We ran ωB97X-D3(BJ) on the abstraction reaction Ta(CH3)3Cl2 + H → Ta(CH3)3Cl + HCl in the gas phase and found that its Hirshfeld charge q(Ta) in the first product is 0.62 e, its r_H–Cl (new bond in product 2) is 1.28 angstrom and its MBO(H–Cl) for the new bond in the second product is 0.99.